DFT results

Calculations on cubic RuPbO3 [Pm-3m] (P = 5 GPa) with PBE yield a net magnetization of 0.32 μB/atom.

With PBEsol, we obtain for tetragonal Co6PtFe [P4/mmm] a net magnetization of 1.60 μB/atom.

Calculations on monoclinic AgEuSbS3 [P21/c] with PBE+U yield a net magnetization of 1.17 μB/atom.

With r2SCAN, we obtain for HfZrCrN3 [I4mm] a net magnetization of 0.48 μB/atom.

Calculations on orthorhombic TlRhEu [Pnma] with PBE+U yield a net magnetization of 2.35 μB/atom.

Calculations on monoclinic V2SbAsS6 [Cm] with WC yield a net magnetization of 0.40 μB/atom.

Calculations on orthorhombic FeV9O15F5 [Amm2] with PBE+U yield a net magnetization of 0.60 μB/atom.

Calculations on trigonal Fe2Mn [P-3m1] ((0001) biaxial strain, ε∥ = +1.5%, ε⊥ = 0) with WC yield a net magnetization of 1.71 μB/atom.

With MS2, we obtain for tetragonal PtCo4Fe5 [P4/mmm] a net magnetization of 2.20 μB/atom.

Calculations on hexagonal Zn5Ni3Nb4 [P63/mmc] with PBE yield a net magnetization of 0.00 μB/atom.

With WC, we obtain for tetragonal Gd2O3 [P-4m2] a net magnetization of 2.80 μB/atom.

Calculations on Ru2PtCoAl [I4mm] with PBEsol (remark: doubtful) yield a net magnetization of 0.35 μB/atom.

Calculations on monoclinic CrReO4 [C2/m] with r2SCAN yield a net magnetization of 0.47 μB/atom.

With LDA, we obtain for hexagonal Ni5Ca [P6/mmm] a net magnetization of 0.00 μB/atom.

Calculations on tetragonal Al2FeLa3O9 [P4/mmm] (P = 8 GPa) with PBE (remark: doubtful: the k-mesh, or the interpolation on it, may be too coarse) yield a net magnetization of 0.16 μB/atom.

With PBEsol, we obtain for trigonal Mn3CdS4 [P-3m1] (P = 1.5 GPa) a net magnetization of 0.62 μB/atom.